Calculated properties

Ti-Mn-Co-Sn compound Ti4Mn2CoSn (space group R-3m, #166)
functional: r²SCAN
average vacancy-set energy: 0.92 eV

L12 NbIr3
functional: r²SCAN
average vacancy-set energy: 2.82 eV

NbCoSi (niobium cobalt silicide) (space group Pnma, #62)
functional: r²SCAN
average vacancy-set energy: 2.83 eV

SrRu2Ge2 (strontium ruthenium germanide) (space group I4/mmm, #139)
functional: r²SCAN
average vacancy-set energy: 2.41 eV

Sc-Nb-Os-Al compound ScNb2Os4Al (space group P4/mmm, #123)
functional: r²SCAN
average vacancy-set energy: 2.68 eV

cubic Laves phase LaRh2
functional: r²SCAN
average vacancy-set energy: 1.47 eV

Ta-Co-Ni compound Ta3Co2Ni4 (space group I4/mmm, #139)
functional: r²SCAN
average vacancy-set energy: 2.14 eV

Sr2IrSi (strontium iridium silicide) (space group Amm2, #38)
functional: r2SCAN+rVV10
average vacancy-set energy: 1.48 eV

Mn-Ni compound MnNi2 (space group I4_1/amd, #141)
functional: r²SCAN
average vacancy-set energy: 1.93 eV

NpAl3 (space group Pm-3m)
functional: r²SCAN
average vacancy-set energy: 1.76 eV

ScZr2Co4Ge2Si2 (space group Immm, #71)
functional: r²SCAN
average vacancy-set energy: 2.20 eV

Co-Be-Al compound Co3BeAl2 (space group P-3m1, #164)
functional: r²SCAN
average vacancy-set energy: 2.01 eV

Ti3Si (space group P63/mmc)
functional: r²SCAN
average vacancy-set energy: 1.64 eV

TaRuSi (tantalum ruthenium silicide) (space group Pnma, #62)
functional: r²SCAN
average vacancy-set energy: 2.37 eV

Co-Ta-Al compound Co2TaAl (space group P6_3/mmc, #194)
functional: r²SCAN
average vacancy-set energy: 2.85 eV

SrPtZn (space group P63/mmc)
functional: r²SCAN
average vacancy-set energy: 1.36 eV

Mo-Ir compound MoIr2 (space group Pnma, #62)
functional: r²SCAN
average vacancy-set energy: 2.80 eV

Y2CuSi (yttrium copper silicide) (space group R3m, #160)
functional: r2SCAN+rVV10
average vacancy-set energy: 2.28 eV

ScTiRu4AlSi (space group P4/mmm, #123)
functional: r²SCAN
average vacancy-set energy: 1.82 eV

Zr5ZnSb3 (zirconium zinc antimonide) (space group P6_3/mcm, #193)
functional: r²SCAN
average vacancy-set energy: 1.74 eV

Pa-Al compound PaAl3 (space group Pm-3m, #221)
functional: r²SCAN
average vacancy-set energy: 1.81 eV

Zr2MoMnGe2 (space group P-4m2)
functional: r²SCAN
average vacancy-set energy: 2.36 eV

La-Al compound LaAl2 (space group I4_1/amd, #141)
functional: r²SCAN
average vacancy-set energy: 2.22 eV

Zr6ZnSb (zirconium zinc antimonide) (space group Fm-3m, #225)
functional: r2SCAN+rVV10
average vacancy-set energy: 1.73 eV